Calculated properties

TiNbMoGa (P4mm), Pb substituting for Ga, 1 in 8 by OFR2 (remark: doubtful: it includes the strain energy of another functional's geometry) -> substitution energy 1.6 eV
Si3Ge2Sn (#8), Ga dopant on a Sn site (next to 4 Ge), 1 in 6 by PBEsol (remark: doubtful) -> substitution energy -0.3 eV